Crystal; Space group; Case; Theory; Result
potassium strontium niobium oxide (KSrNb2O6); P4/mmm, tetragonal; -; r2SCAN+rVV10; contrast of the reflectance between polarisations at 633 nm 1 points
copper manganese telluride (Cu4MnTe4); I-42m, tetragonal; -; r2SCAN; "contrast of the reflectance between polarisations at 633 nm 1 points; mean ε2 of the transitions between bands from 800 to 2500 nm 9.6; mean absorption of a small sphere in water from 700 to 1350 nm 20.2 μm² per μm³; mean absorption of a small sphere in water from 400 to 700 nm 11.7 μm² per μm³"
strontium palladium phosphide (Sr3Pd2P3); P-62m, hexagonal; -; r2SCAN; "contrast of the reflectance between polarisations at 633 nm 10 points; mean ε2 of the transitions between bands from 800 to 2500 nm 14.7; mean absorption of a small sphere in water from 700 to 1350 nm 11.7 μm² per μm³; mean absorption of a small sphere in water from 400 to 700 nm 18.0 μm² per μm³"
K-Ag-In compound K2Ag2In; Immm, orthorhombic; -; r2SCAN; "contrast of the reflectance between polarisations at 633 nm 65 points; mean ε2 of the transitions between bands from 800 to 2500 nm 12.0; mean absorption of a small sphere in water from 700 to 1350 nm 4.9 μm² per μm³; mean absorption of a small sphere in water from 400 to 700 nm 36.0 μm² per μm³"
AuGeTe; Pmn21, orthorhombic; wavelength: 633, thickness: 10; r2SCAN; contrast of the reflectance between polarisations at 633 nm 2 points
magnesium zirconium nitride (MgZr5N6); P-3m1, trigonal; -; r2SCAN+rVV10; contrast of the reflectance between polarisations at 633 nm 4 points
strontium hafnium nitride (SrHf3N4); R-3m, rhombohedral; -; r2SCAN; "contrast of the reflectance between polarisations at 633 nm 3 points; mean ε2 of the transitions between bands from 800 to 2500 nm 13.6; mean absorption of a small sphere in water from 700 to 1350 nm 5.3 μm² per μm³; mean absorption of a small sphere in water from 400 to 700 nm 39.8 μm² per μm³"
magnesium zirconium nitride (MgZr4N5); I4/m, tetragonal; wavelength: 633, thickness: 10; r2SCAN; contrast of the reflectance between polarisations at 633 nm 18 points